{"compound": "substitutional F on the O site in amorphous Ga-Zn-O (Ga:Zn = 1:5)", "method": "DD-PBE0", "remark": "a learned potential made the glass; not checked against measurements", "standard deviation over sites of the reaction energy of filling the O vacancy (from ½F2, charge 0 when empty and +1 when filled, Fermi level at the conduction band minimum) [eV]": 0.21, "standard deviation over sites of the reaction energy of filling the O vacancy (from ½F2, charge +2 when empty and +1 when filled, Fermi level at the conduction band minimum) [eV]": 0.52}
{"compound": "substitutional N on the O site in amorphous In-Zn-O (In:Zn = 2:1)", "method": "HSE06 (relaxed in HSE06)", "remark": "a learned potential made the glass; not checked against measurements, and a related check on crystals missed", "standard deviation over sites of the reaction energy of filling the O vacancy (from ½N2, charge +2 when empty and -1 when filled, Fermi level at the conduction band minimum) [eV]": 0.92}
{"compound": "nitrogen-on-oxygen substitutional defect in amorphous indium-gallium-zinc oxide (In:Ga:Zn molar ratio of 3:1:2)", "method": "HSE06 (relaxed in HSE06)", "remark": "a learned potential made the glass; not checked against measurements, and a related check on crystals missed; the sites that gave a value needn't be typical", "standard deviation over sites of the reaction energy of filling the O vacancy (from ½N2, charge 0 when empty and -1 when filled, Fermi level at the conduction band minimum) [eV]": 0.35, "standard deviation over sites of the reaction energy of filling the O vacancy (from ½N2, charge +2 when empty and -1 when filled, Fermi level at the conduction band minimum) [eV]": 0.98}
{"compound": "fluorine-on-oxygen substitutional defect in amorphous indium-gallium-zinc oxide (In:Ga:Zn molar ratio of 2:1:3)", "method": "HISS", "remark": "a learned potential made the glass; not checked against measurements; the sites that gave a value needn't be typical", "standard deviation over sites of the reaction energy of filling the O vacancy (from ½F2, charge +2 when empty and +1 when filled, Fermi level at the conduction band minimum) [eV]": 0.47}
{"compound": "fluorine-on-oxygen substitutional defect in amorphous indium-gallium-zinc oxide (In:Ga:Zn molar ratio of 5:1:6)", "method": "r²SCAN", "remark": "a learned potential made the glass; not checked against measurements; the sites that gave a value needn't be typical", "standard deviation over sites of the reaction energy of filling the O vacancy (from ½F2, charge +2 when empty and +1 when filled, Fermi level at the conduction band minimum) [eV]": 0.41}
{"compound": "N_O defect in melt-quenched amorphous InGaZnO4 (quench rate: 3 K/ps)", "method": "HSE06 (relaxed in HSE06)", "remark": "a learned potential made the glass; not checked against measurements, and a related check on crystals missed", "standard deviation over sites of the reaction energy of filling the O vacancy (from ½N2, charge 0 when empty and -1 when filled, Fermi level at the conduction band minimum) [eV]": 0.51, "standard deviation over sites of the reaction energy of filling the O vacancy (from ½N2, charge +2 when empty and -1 when filled, Fermi level at the conduction band minimum) [eV]": 1.09}
{"compound": "F on O's site in amorphous In-Zn oxide (In:Zn = 1:5)", "method": "HISS", "remark": "a learned potential made the glass; not checked against measurements; the sites that gave a value needn't be typical", "standard deviation over sites of the reaction energy of filling the O vacancy (from ½F2, charge 0 when empty and +1 when filled, Fermi level at the conduction band minimum) [eV]": 0.18, "standard deviation over sites of the reaction energy of filling the O vacancy (from ½F2, charge +2 when empty and +1 when filled, Fermi level at the conduction band minimum) [eV]": 0.40}
{"compound": "fluorine-on-oxygen substitutional defect in amorphous indium-gallium-zinc oxide (In:Ga:Zn molar ratio of 3:2:1)", "method": "HSE06", "remark": "a learned potential made the glass; not checked against measurements", "standard deviation over sites of the reaction energy of filling the O vacancy (from ½F2, charge 0 when empty and +1 when filled, Fermi level at the conduction band minimum) [eV]": 0.33, "standard deviation over sites of the reaction energy of filling the O vacancy (from ½F2, charge +2 when empty and +1 when filled, Fermi level at the conduction band minimum) [eV]": 0.31}
{"compound": "fluorine-on-oxygen substitutional defect in amorphous indium-gallium-zinc oxide (In:Ga:Zn molar ratio of 2:1:2)", "method": "r²SCAN", "remark": "a learned potential made the glass; not checked against measurements", "standard deviation over sites of the reaction energy of filling the O vacancy (from ½F2, charge +2 when empty and +1 when filled, Fermi level at the conduction band minimum) [eV]": 0.46}
{"compound": "fluorine-on-oxygen substitutional defect in amorphous indium-gallium-zinc oxide (In:Ga:Zn molar ratio of 4:1:1)", "method": "HSE06", "remark": "a learned potential made the glass; not checked against measurements; the sites that gave a value needn't be typical", "standard deviation over sites of the reaction energy of filling the O vacancy (from ½F2, charge 0 when empty and +1 when filled, Fermi level at the conduction band minimum) [eV]": 0.14, "standard deviation over sites of the reaction energy of filling the O vacancy (from ½F2, charge +2 when empty and +1 when filled, Fermi level at the conduction band minimum) [eV]": 0.30}
{"compound": "fluorine-on-oxygen substitutional defect in amorphous indium-gallium-zinc oxide (In:Ga:Zn molar ratio of 1:1:2)", "method": "HSE06 (relaxed in HSE06)", "remark": "a learned potential made the glass; not checked against measurements", "standard deviation over sites of the reaction energy of filling the O vacancy (from ½F2, charge 0 when empty and +1 when filled, Fermi level at the conduction band minimum) [eV]": 0.38, "standard deviation over sites of the reaction energy of filling the O vacancy (from ½F2, charge +2 when empty and +1 when filled, Fermi level at the conduction band minimum) [eV]": 0.52}
{"compound": "substitutional F on the O site in amorphous In-Ga-O (In:Ga = 1:5)", "method": "HISS", "remark": "a learned potential made the glass; not checked against measurements", "standard deviation over sites of the reaction energy of filling the O vacancy (from ½F2, charge 0 when empty and +1 when filled, Fermi level at the conduction band minimum) [eV]": 0.43, "standard deviation over sites of the reaction energy of filling the O vacancy (from ½F2, charge +2 when empty and +1 when filled, Fermi level at the conduction band minimum) [eV]": 0.67}
{"compound": "substitutional N on the O site in amorphous In-Zn-O (In:Zn = 5:1)", "method": "DD-PBE0", "remark": "a learned potential made the glass; not checked against measurements, and a related check on crystals missed; the sites that gave a value needn't be typical", "standard deviation over sites of the reaction energy of filling the O vacancy (from ½N2, charge +2 when empty and -1 when filled, Fermi level at the conduction band minimum) [eV]": 0.55, "standard deviation over sites of the reaction energy of filling the O vacancy (from ½N2, charge 0 when empty and -1 when filled, Fermi level at the conduction band minimum) [eV]": 0.75}
{"compound": "N on O's site in amorphous In-Ga oxide (In:Ga = 1:1)", "method": "HSE06", "remark": "a learned potential made the glass; not checked against measurements, and a related check on crystals missed", "standard deviation over sites of the reaction energy of filling the O vacancy (from ½N2, charge 0 when empty and -1 when filled, Fermi level at the conduction band minimum) [eV]": 0.55, "standard deviation over sites of the reaction energy of filling the O vacancy (from ½N2, charge +2 when empty and -1 when filled, Fermi level at the conduction band minimum) [eV]": 0.98}
{"compound": "chlorine-on-oxygen substitutional defect in amorphous indium-gallium-zinc oxide (In:Ga:Zn molar ratio of 1:3:6)", "method": "HSE06", "remark": "a learned potential made the glass; not checked against measurements", "standard deviation over sites of the reaction energy of filling the O vacancy (from ½Cl2, charge 0 when empty and +1 when filled, Fermi level at the conduction band minimum) [eV]": 0.76, "standard deviation over sites of the reaction energy of filling the O vacancy (from ½Cl2, charge +2 when empty and +1 when filled, Fermi level at the conduction band minimum) [eV]": 0.58}